Calculated properties

| Crystal | Symmetry | Method | Resistivity–mean free path product along the worst axis [×10⁻¹⁶ Ω m²] |
|---|---|---|---|
| Y7SiS5 | Cmcm | r²SCAN | 37.6 |
| HfZrTiPd4As4 | Pm | r²SCAN | 337 |
| NbNiIn | I4mm | r²SCAN | 12.8 |
| FeRu2Al3 | P4/mmm | r²SCAN | 22.5 |